r²SCAN predicts that Sn2SeS3 (space group R-3m) has an energy of mixing from SnS2 and SnSe2 in the Fd-3m structure of 2.949 meV/atom.